compound	symmetry	system	functional	result
CaSnO3	R-3	+1.5% shear strain between [1-100] and [11-20]	r²SCAN	lowest photon energy hν with α ≥ 10 μm⁻¹ 4.711 eV; spectral reflectance at 589 nm 9.979 %; refractive index at 589 nm 1.923; absorption index k at 589 nm 0.000; refractive index at 193 nm 2.081; absorption index k at 193 nm 0.436
Ta8Re	I4/mmm	-	PET-OMat-S (machine-learned potential)	modulus of rigidity (Hill average) 50.12 GPa; Young's modulus E in the Hill approximation 138.9 GPa; single-crystal elastic constant C11 267.5 GPa; single-crystal elastic constant C12 164.1 GPa; single-crystal elastic constant C13 169.8 GPa; single-crystal elastic constant C33 280.4 GPa